Calculated properties

Task: estimate the LDA result for a 2D sheet of SnO.
Answer: ionization potential 5.5 eV

Task: estimate the PBEsol result for TiGaO3 in R3c.
Answer: magnetic moment 0.2 μB/atom

Task: estimate the revPBE+D3(BJ) result for the (010) surface of MgZnO2 in Pmc21 (11.2 Å film).
Answer: electron affinity 3.2 eV

Q: What does PBEsol give for GeSiCSn in P3m1?
A: The density of states within about 0.4 eV of the Fermi level is 0.098 states/eV per atom.

Task: estimate the LDA result for InGaAlSb3 (11-20) in P3m1 (8.9 Å thin film) (remark: doubtful: it includes the strain energy of another functional's geometry).
Answer: surface energy 0.6 J/m2

Task: estimate the PET-OMAD-S (machine-learned potential) result for ZrTi2N3 (10-10) in P-3m1 (10.6 Å thin film).
Answer: surface energy 2.9 J/m2

Task: estimate the rev-vdW-DF2 result for a 2D sheet of ordered MoSe1.25S0.75 in Cm (number of layers: 1) (remark: doubtful).
Answer: electron affinity 4.1 eV

Task: estimate the r2SCAN result for a 2D sheet of SnSi3H (F substituted for the outermost H atoms).
Answer: ionization potential 6.8 eV

Q: What does r2SCAN give for ordered Hg0.5Zn0.5Se0.5Te0.5 in R3m?
A: The computed band gap is 0.2 eV.

Q: What does r2SCAN give for neutral V_Zr in ordered Hf0.25Ti0.25Zr0.5O2 in I-42m (24 atoms per supercell, pure elements as reference)?
A: The formation energy is 17.6 eV.

Task: estimate the PBEsol result for ordered Hf0.5Ti0.5N (010) in Pmmn (4.4 Å thin film).
Answer: density of states within about 0.2 eV of the Fermi level 0.429 states/eV per atom

Q: What does PBE+D3(BJ) give for TaMoS4 in Pm?
A: The lattice constant a is 5.613 Å, the lattice constant b is 3.233 Å, the lattice constant c is 6.170 Å, the density is 6.311 g/cm³, the mean distance to the nearest neighbour is 2.420 Å and the β of the conventional cell is 107.8 °.

Task: estimate the AM05 result for CsKSe in F-43m.
Answer: electron effective mass 0.34 m_e

Q: What does HSE06@PBE give for the (110) surface of HfSiO4 in I41/amd (9.3 Å film)?
A: The computed band gap is 6.3 eV.
As measured, bulk HfSiO4 (amorphous) has a band gap of 6.0 eV.

Task: estimate the r2SCAN+rVV10 result for Mg6As2BiSb in Fmm2 (remark: doubtful).
Answer: hole mass (harmonic mean over directions) 0.397 m_e

Q: What does RPBE give for a neutral Zr vacancy in Li2ZrTeO6 in R3 (40-atom cell, from the pure elements) (remark: doubtful: it includes the strain energy of another functional's geometry)?
A: The formation energy is 15.1 eV.